DFT results

The recoil ejection of H from the surface of H-terminated Si(100)-(2×1) (one H per dimer atom) (H recoil of 4.711 eV, one trajectory, polar 50° from the outward normal, azimuth random among open directions, H outermost with 1 H-Si bond to the surface, 1.18 nm² cell, 0 K) was studied in r2SCAN molecular dynamics, where its outward z-displacement of H at time 3.23 fs equals 0.54 Å, its outward z-displacement of H at time 8.68 fs equals 1.01 Å, its outward z-displacement of H at time 17.24 fs equals 1.50 Å, its outward z-displacement of H at time 28.52 fs equals 2.01 Å, its outward z-displacement of H at time 41.24 fs equals 2.50 Å and its outward z-displacement of H at time 55.23 fs equals 3.00 Å.